Calculated properties

Q: What does HSE06 ΔSCF on r²SCAN geometries give for Lu(Hf)–Nb(Hf) in monoclinic HfO2 (charge 0, atom: Lu with 7 O at 2.13 to 2.31 Å, part of the defect) (remark: such values missed their lab check, which had only other elements)?
A: The Lu 4d core-level binding energy shift relative to substitutional Lu on the Hf site in charge state -1 is 0.33 eV.